Calculated properties

| compound | symmetry | case | method | remark | result |
|---|---|---|---|---|---|
| AgCs2F6Rh (110) surface | Fm-3m, #225 | 9.3 Å thick film | HSE12 | - | computed E_g (direct) 3.624 eV |
| Ca2MnBr6 | - | sheet | HSE06 | - | ionization potential 7.68 eV |
| FeNi3Pd | P-1, #2 | - | LDA | - | average DOS within approximately ±0.4 eV of the Fermi level 1.051 states/eV per atom; spin polarization near the Fermi level -53.71 %; largest single-site spin moment (m_max) 2.785 μ_B |
| rock-salt lead sulfide | - | Ta incorporated on the Pb sublattice, 1 out of 16 | r2SCAN | doubtful: the moment doesn't fit the electron count, so bands are partly filled on this k-mesh | total magnetic moment per cell 1.309 μ_B; largest single-site spin moment (m_max) 0.853 μ_B |
| CuMg4Pd5 | P4/mmm, #123 | Ag incorporated on the Pd sublattice (next to 4 Cu, 4 Mg and 6 Pd), 1 out of 20 | PET-OMAD-S (machine-learned potential) | - | substitution energy E_sub 0.73 eV |
| CHf2N4 | P-3m1, #164 | - | optB88-vdW | - | heat of formation -1.43 eV per atom |
| Co4Ni8Pt (001) surface | C2/m, #12 | 10.2 Å thick film | HSE06 | - | work function 3.86 eV |
| Al2InN5Sc2 | Imm2, #44 | - | HSE06 | - | computed largest energy gap near the Fermi level 2.588 eV; computed ε(lowest unoccupied) − ε(highest occupied) 2.588 eV |
| BaGa2GeIn | C2, #5 | Si incorporated on the Ge sublattice, 1 out of 5 | PBEsol | - | average DOS within approximately ±0.4 eV of the Fermi level 0.356 states/eV per atom |
| MgZn7S5Se3 | Cm | Te substituting for S (site 3 of 5), 1 in 10 | vdW-DF-cx | doubtful: it includes the strain energy of another functional's geometry | substitution energy E_sub 1.26 eV |
| Ga2Ni4Sr (101) surface | I4/mcm, #140 | 7.9 Å thick film | PBEsol | - | work function 3.53 eV |
| Co6NbTa6 (10-11) surface | R-3m, #166 | 8.4 Å thick film | HSE06 | - | average DOS within approximately ±0.2 eV of the Fermi level 0.751 states/eV per atom |